First-principles data

When Al2Se3 (defect wurtzite, P63mc) is measured, the band gap is 3.1 eV (300 K).
Q: What does r2SCAN+rVV10 give for Al2Se3 (P21/c)?
A: The computed band gap is 3.04 eV.

Task: estimate the r2SCAN result for LaMn2C3 (Cmcm).
Answer: computed band gap 0.00 eV